Computed values

AgScS₂ (silver scandium sulfide) [C2/m] | DFT-r2SCAN | Bader partial charge averaged over Ag sites 0.44 e | Bader partial charge averaged over Sc sites 1.87 e | Bader partial charge averaged over S sites -1.15 e
Rb3AcNb2O8 [P-3m1] | DFT-r2SCAN | Bader partial charge averaged over Rb sites 0.87 e | Bader partial charge averaged over Ac sites 2.34 e | Bader partial charge averaged over Nb sites 2.65 e | Bader partial charge averaged over O sites -1.28 e